Computed values

Within transition-state theory on HSE06-D3(BJ)//r2SCAN+rVV10, the reaction N-H* + Hf(MeCp)2Me(OMe) → N-Hf(MeCp)2Me* + MeOH (Hf(MeCp)2Me(OMe) = methoxo(methyl)bis(methylcyclopentadienyl)hafnium) at a full inhibitor layer of butanal (bound by butanal → C4H8O*; 0.9 per nm²) on amorphous Si3N4 with 4.3 NH2 and 4.3 NH per nm² (1.16 nm² cell, gas at 10 Pa) (remark: not checked against measurements; its edge-sharing tetrahedra may be unusually reactive; one patch of a glass that a learned potential made; the slab has a lower form; with estimated vibrations) is found to have a log10 of net reaction events per site per second at 150 °C, disregarding competing reactions of -4.0, a log10 of net reaction events per site per second at 250 °C, disregarding competing reactions of -4.1 and a log10 of net reaction events per site per second at 350 °C, disregarding competing reactions of -4.1. Within transition-state theory on optB88-vdW//r2SCAN+rVV10, the reaction O-H* + SiMe3(NMe2) → O-SiMe3* + HNMe2 (SiMe3(NMe2) = (dimethylamino)trimethylsilane) on hydroxylated (0001) surface of hexagonal La2O3 with 10.0 OH groups per nm² (1.20 nm² cell, gas at 10 Pa) (remark: r2SCAN+rVV10 missed its lab check on sticking probabilities; the slab has a lower form; the surface has many forms, and lower ones may exist) is found to have a log10 of net reaction events per site per second at 150 °C, disregarding competing reactions of -6.1, a log10 of net reaction events per site per second at 250 °C, disregarding competing reactions of -5.6, a log10 of net reaction events per site per second at 350 °C, disregarding competing reactions of -5.2 and a log10 of net reaction events per site per second at 450 °C, disregarding competing reactions of -4.9. Within transition-state theory on ωB97M-V//r2SCAN+rVV10, the reaction [C2H3O2]* + MoO2Cl2 → Cl* + [C2H3O2]MoO2Cl at a full inhibitor layer of acetic acid (bound by AcOH + OH* → C2H3O2* + H2O; 3.4 per nm²) on amorphous SiO2 surface with an OH density of 4.1 nm⁻² (1.45 nm² cell, gas at 10 Pa) (remark: not checked against measurements; a higher saddle may lie on the way; an unconfirmed saddle; one patch of a glass that a learned potential made; the by-product is still bonded; the slab has a lower form; with estimated vibrations) is found to have a log10 of net reaction events per site per second at 250 °C, disregarding competing reactions of -7.9, a log10 of net reaction events per site per second at 400 °C, disregarding competing reactions of -6.3 and a log10 of net reaction events per site per second at 550 °C, disregarding competing reactions of -5.2. The reaction Hf(OtBu)4 → Hf(OtBu)3* + OtBu* (Hf(OtBu)4 = tetrakis(tert-butoxo)hafnium) on amorphous Al2O3 surface with an OH density of 7.2 nm⁻² (2.22 nm² cell, gas at 10 Pa) was studied in transition-state theory on rev-vdW-DF2//r2SCAN+rVV10 (remark: this method missed its lab check on sticking probabilities; includes a surface proton's move; one patch of a glass that a learned potential made; other bonds change too; the product can fall back, so it assumes a further step that takes 1 s; the saddle may be that of another motion; the slab has a lower form; with estimated vibrations), where its log10 of net reaction events per site per second at 150 °C, disregarding competing reactions equals -1.5, its log10 of net reaction events per site per second at 250 °C, disregarding competing reactions equals -5.0, its log10 of net reaction events per site per second at 350 °C, disregarding competing reactions equals -7.3 and its log10 of net reaction events per site per second at 450 °C, disregarding competing reactions equals -9.1. Within transition-state theory on r2SCAN+rVV10, the reaction MoOCl4 → MoOCl4* (between the inhibitors) at a full inhibitor layer of butanethiol (bound by BuSH → C4H9S* + ½ H2; 5.9 per nm²) on bare (110) face of molybdenum (1.54 nm² cell, gas at 10 Pa) (remark: not checked against measurements; each molecule is taken to wait as the bound ion; from a constrained structure, not a true saddle; the adsorbed precursor is ionized, so this holds only at about one per cell; the inhibitors move aside, over an unknown barrier; the top may be a constrained point on the way into the layer; with estimated vibrations) is found to have a log10 of net reaction events per site per second at 250 °C, disregarding competing reactions of -10.0, a log10 of net reaction events per site per second at 400 °C, disregarding competing reactions of -5.1 and a log10 of net reaction events per site per second at 550 °C, disregarding competing reactions of -2.7. Within transition-state theory on ωB97M-V//r2SCAN+rVV10, the reaction O-H* + Hf(NMe2)4 → O-Hf(NMe2)3* + HNMe2 (Hf(NMe2)4 = tetrakis(dimethylamido)hafnium) at a full inhibitor layer of chlorotrimethylsilane (bound by SiMe3Cl + H* → SiC3H9* + HCl; 2.5 per nm²), less one molecule per cell, on amorphous HfO2 surface with an OH density of 6.7 nm⁻² (1.19 nm² cell, gas at 10 Pa) (remark: not checked against measurements; from a constrained structure, not a true saddle; one patch of a glass that a learned potential made; with estimated vibrations) is found to have a log10 of net reaction events per site per second at 150 °C, disregarding competing reactions of 4.1, a log10 of net reaction events per site per second at 250 °C, disregarding competing reactions of 4.1 and a log10 of net reaction events per site per second at 350 °C, disregarding competing reactions of 4.0. The reaction Mo(CO)6 → Mo(CO)5* + CO* at a full inhibitor layer of iodoethane (bound by EtI → C2H4* + I* + ½ H2; 2.7 per nm²), less one molecule per cell, on bare (110) face of tungsten (1.48 nm² cell, gas at 10 Pa) was studied in transition-state theory on rev-vdW-DF2//r2SCAN+rVV10 (remark: not checked against measurements; an upper limit; other bonds change too; the inhibitors move aside, over an unknown barrier; the reference layer relaxed to a lower form; with estimated vibrations), where its log10 of net reaction events per site per second at 150 °C, disregarding competing reactions equals 4.2, its log10 of net reaction events per site per second at 250 °C, disregarding competing reactions equals 4.2 and its log10 of net reaction events per site per second at 350 °C, disregarding competing reactions equals 4.1. Within transition-state theory on rev-vdW-DF2//r2SCAN+rVV10, the reaction O-H* + Ru(tmm)(CO)3 → O-Ru(CO)3(tmm·H)* (Ru(tmm)(CO)3 = tricarbonyl(trimethylenemethane)ruthenium) at a full inhibitor layer of butanethiol (bound by BuSH + OH* → C4H9S* + H2O; 2.7 per nm²) on amorphous TiO2 surface with an OH density of 4.1 nm⁻² (1.46 nm² cell, gas at 10 Pa) (remark: not checked against measurements; a higher saddle may lie on the way; a surface atom is drawn up, over an unknown barrier; an unconfirmed saddle; one patch of a glass that a learned potential made; the product can fall back, so it assumes a further step that takes 1 s; with estimated vibrations) is found to have a log10 of net reaction events per site per second at 150 °C, disregarding competing reactions of -13.1, a log10 of net reaction events per site per second at 250 °C, disregarding competing reactions of -12.4 and a log10 of net reaction events per site per second at 350 °C, disregarding competing reactions of -12.6. The reaction SiMe3(NMe2) → SiMe3* + NMe2* (SiMe3(NMe2) = (dimethylamino)trimethylsilane) on m-ZrO2(-111) hydroxylated with 4.5 bridging OH nm⁻² (1.33 nm² cell, gas at 10 Pa) was studied in transition-state theory on r2SCAN+rVV10 (remark: this method missed its lab check on sticking probabilities; includes a rearrangement of the surface; the product can fall back, so it assumes a further step that takes 1 s; the saddle may be that of another motion; with estimated vibrations), where its log10 of net reaction events per site per second at 150 °C, disregarding competing reactions equals -6.8, its log10 of net reaction events per site per second at 250 °C, disregarding competing reactions equals -8.4, its log10 of net reaction events per site per second at 350 °C, disregarding competing reactions equals -9.6 and its log10 of net reaction events per site per second at 450 °C, disregarding competing reactions equals -10.5. The reaction [C8H20NSi]* + Hf(NMe2)4 → NMe2* + [C8H20NSi]Hf(NMe2)3* (Hf(NMe2)4 = tetrakis(dimethylamido)hafnium) at a full inhibitor layer of butyl(dimethylamino)dimethylsilane (bound by SiMe2(nBu)(NMe2) → SiC8H20N* + ½ H2; 1.3 per nm²) on bare (111) face of copper (1.48 nm² cell, gas at 10 Pa) was studied in transition-state theory on optB88-vdW//r2SCAN+rVV10 (remark: not checked against measurements; from a constrained structure, not a true saddle; the product can fall back, so it assumes a further step that takes 1 s; with estimated vibrations), where its log10 of net reaction events per site per second at 150 °C, disregarding competing reactions equals -20.2, its log10 of net reaction events per site per second at 250 °C, disregarding competing reactions equals -19.8 and its log10 of net reaction events per site per second at 350 °C, disregarding competing reactions equals -19.6. The reaction Hf(NMe2)4 → C8H23HfN4* + H* (by C-H scission; Hf(NMe2)4 = tetrakis(dimethylamido)hafnium) at a full inhibitor layer of acetylacetone (enol) (bound by Hacac → C5H7O2* + ½ H2; 2.5 per nm²) on bare (0001) face of ruthenium (1.57 nm² cell, gas at 10 Pa) was studied in transition-state theory on optB88-vdW//r2SCAN+rVV10 (remark: not checked against measurements; assumes that the H is carried off; the inhibitors move aside, over an unknown barrier; with estimated vibrations), where its log10 of net reaction events per site per second at 150 °C, disregarding competing reactions equals -5.5, its log10 of net reaction events per site per second at 250 °C, disregarding competing reactions equals -5.8 and its log10 of net reaction events per site per second at 350 °C, disregarding competing reactions equals -5.9. The reaction Ru(EtCp)2 → C14H17Ru* + H* (by C-H scission, and then H2O leaves to the gas; Ru(EtCp)2 = bis(ethylcyclopentadienyl)ruthenium) at a full inhibitor layer of bis(dimethylamino)dimethylsilane (bound by SiMe2(NMe2)2 + H* → SiC4H12N* + C2H7N; 1.4 per nm²), less one molecule per cell, on Cu2O(100) with 5.6×10¹⁴ cm⁻² bridging OH (copper native oxide model) (1.43 nm² cell, gas at 10 Pa) was studied in transition-state theory on rev-vdW-DF2//r2SCAN+rVV10 (remark: not checked against measurements; with estimated vibrations), where its log10 of net reaction events per site per second at 150 °C, disregarding competing reactions equals -6.3, its log10 of net reaction events per site per second at 250 °C, disregarding competing reactions equals -5.3 and its log10 of net reaction events per site per second at 350 °C, disregarding competing reactions equals -4.5. The reaction SiMe3Cl → C3H8ClSi* + H* (by C-H scission, with the H going to the surface's N; SiMe3Cl = chlorotrimethylsilane) on clean (100)-oriented TiN surface (1.16 nm² cell, gas at 10 Pa) was studied in transition-state theory on r2SCAN+rVV10 (remark: this method missed its lab check on sticking probabilities; its electronic state is in doubt; the product can fall back, so it assumes a further step that takes 1 s; with estimated vibrations), where its log10 of net reaction events per site per second at 150 °C, disregarding competing reactions equals -13.2, its log10 of net reaction events per site per second at 250 °C, disregarding competing reactions equals -13.0, its log10 of net reaction events per site per second at 350 °C, disregarding competing reactions equals -12.9 and its log10 of net reaction events per site per second at 450 °C, disregarding competing reactions equals -12.8. The reaction O-H* + Hf(NMe2)4 → O-Hf(NMe2)3* + HNMe2 (Hf(NMe2)4 = tetrakis(dimethylamido)hafnium) at a full inhibitor layer of (dimethylamino)trimethylsilane (bound by SiMe3(NMe2) + H* → SiC3H9* + C2H7N; 2.7 per nm²), less one molecule per cell, on amorphous WO3 with 4.1 OH per nm² (a model of tungsten's native oxide) (1.46 nm² cell, gas at 10 Pa) was studied in transition-state theory on rev-vdW-DF2//r2SCAN+rVV10 (remark: not checked against measurements; from a constrained structure, not a true saddle; may be too low, as electrons probably enter the slab's coarsely sampled conduction band; one patch of a glass that a learned potential made; the top may be a constrained point on the way into the layer; with estimated vibrations), where its log10 of net reaction events per site per second at 150 °C, disregarding competing reactions equals -17.6, its log10 of net reaction events per site per second at 250 °C, disregarding competing reactions equals -15.3 and its log10 of net reaction events per site per second at 350 °C, disregarding competing reactions equals -13.8. Within transition-state theory on optB88-vdW//r2SCAN+rVV10, the reaction WCl5 → WCl4* + Cl* on bare (0001) face of cobalt (0.84 nm² cell, gas at 10 Pa) (remark: r2SCAN+rVV10 missed its lab check on sticking probabilities; its electronic state is in doubt; the product can fall back, so it assumes a further step that takes 1 s) is found to have a log10 of net reaction events per site per second at 150 °C, disregarding competing reactions of 4.1, a log10 of net reaction events per site per second at 250 °C, disregarding competing reactions of 4.0, a log10 of net reaction events per site per second at 350 °C, disregarding competing reactions of 3.6 and a log10 of net reaction events per site per second at 450 °C, disregarding competing reactions of 3.2. The reaction Si-H* + BCl3 → Si-Cl* + BHCl2 on Si(110) slab with one H adsorbed on each Si atom of the top layer (1.25 nm² cell, gas at 10 Pa) was studied in transition-state theory on HSE06-D3(BJ)//r2SCAN+rVV10 (remark: r2SCAN+rVV10 missed its lab check on sticking probabilities), where its log10 of net reaction events per site per second at 150 °C, disregarding competing reactions equals -8.1, its log10 of net reaction events per site per second at 250 °C, disregarding competing reactions equals -6.5, its log10 of net reaction events per site per second at 350 °C, disregarding competing reactions equals -5.4 and its log10 of net reaction events per site per second at 450 °C, disregarding competing reactions equals -4.6. The reaction O-H* + Ru(chd)(CO)3 → O-Ru(CO)3(chd·H)* (Ru(chd)(CO)3 = tricarbonyl(1,3-cyclohexadiene)ruthenium) on amorphous MoO3, OH coverage 4.1 nm⁻² (native MoOx model) (1.46 nm² cell, gas at 10 Pa) was studied in transition-state theory on r2SCAN+rVV10 (remark: this method missed its lab check on sticking probabilities; an electron probably moves on adsorption; one patch of a glass that a learned potential made; the product can fall back, so it assumes a further step that takes 1 s; with estimated vibrations), where its log10 of net reaction events per site per second at 150 °C, disregarding competing reactions equals -1.4, its log10 of net reaction events per site per second at 250 °C, disregarding competing reactions equals -3.9, its log10 of net reaction events per site per second at 350 °C, disregarding competing reactions equals -5.6 and its log10 of net reaction events per site per second at 450 °C, disregarding competing reactions equals -6.8. The reaction Ge-H* + SiH3Me → Ge-SiH2Me* + H2 (SiH3Me = methylsilane) on H-terminated Si0.5Ge0.5(100)-(2×1) (one H per dimer atom) (1.22 nm² cell, gas at 10 Pa) was studied in transition-state theory on optB88-vdW//r2SCAN+rVV10 (remark: r2SCAN+rVV10 missed its lab check on sticking probabilities; one random arrangement of the alloy), where its log10 of net reaction events per site per second at 150 °C, disregarding competing reactions equals -16.3, its log10 of net reaction events per site per second at 250 °C, disregarding competing reactions equals -12.9, its log10 of net reaction events per site per second at 350 °C, disregarding competing reactions equals -10.5 and its log10 of net reaction events per site per second at 450 °C, disregarding competing reactions equals -8.7. Within transition-state theory on optB88-vdW//r2SCAN+rVV10, the reaction RuCp2 → C10H9Ru* + H* (by C-H scission, with further changes of bonds; RuCp2 = bis(cyclopentadienyl)ruthenium) on clean (001) surface of C54-TiSi2 (1.57 nm² cell, gas at 10 Pa) (remark: r2SCAN+rVV10 missed its lab check on sticking probabilities; a higher saddle may lie on the way; includes a rearrangement of the surface; other bonds change too; the adsorbed molecule has a nearly broken bond; the slab has a lower form) is found to have a log10 of net reaction events per site per second at 150 °C, disregarding competing reactions of 4.2, a log10 of net reaction events per site per second at 250 °C, disregarding competing reactions of 4.2, a log10 of net reaction events per site per second at 350 °C, disregarding competing reactions of 4.1 and a log10 of net reaction events per site per second at 450 °C, disregarding competing reactions of 4.1. The reaction O-H* + SiMe3(NMe2) → O-SiMe3* + HNMe2 (SiMe3(NMe2) = (dimethylamino)trimethylsilane) on wurtzite CoO(0001) with 5.7 bridging OH per nm² (a model of cobalt's native oxide) (1.40 nm² cell, gas at 10 Pa) was studied in transition-state theory on HSE06-D3(BJ)//r2SCAN+rVV10 (remark: r2SCAN+rVV10 missed its lab check on sticking probabilities; a lower path may exist; the saddle may be that of another motion; with estimated vibrations), where its log10 of net reaction events per site per second at 150 °C, disregarding competing reactions equals -7.9, its log10 of net reaction events per site per second at 250 °C, disregarding competing reactions equals -6.8, its log10 of net reaction events per site per second at 350 °C, disregarding competing reactions equals -6.1 and its log10 of net reaction events per site per second at 450 °C, disregarding competing reactions equals -5.6.